First-principles data

Crystal, Space group, Case, Theory, Remark, Result
La2Si2O7 (amorphous), -, "reaction La-O + HBr → La-Br + H-O of one molecule with one La-O bond, at one 2.4 Å bond picked for a low transition state, with the attacked La bonded to 9 O, and the leaving O to 1 Si and 2 La at angles of 103° and 134° to the bond, before the molecule comes", r2SCAN+rVV10, a learned potential made the glass, QTAIM charge of the attacked La center 2.23 e; Bader charge on the leaving O atom -1.54 e
wurtzite AlN, P63mc, "Zr on Al's site, charge -1, 2 unpaired electrons, no free-carrier scattering, 1e20 defects/cm³, averaged over directions", PBEsol (partly with r2SCAN force constants) + T-matrix and Boltzmann transport, "the same calculation in r2SCAN missed its lab check on dopants that give free carriers; the defect's scattering is probably a little low; leaves out scattering by the defect's spin or reorientation; from a small supercell, whose images affect the defect strongly", LTC at room temperature with a 20 nm boundary MFP 24.7 W/mK; LTC at room temperature with a 100 nm boundary MFP 45.1 W/mK; LTC at room temperature with a 1000 nm boundary MFP 67.0 W/mK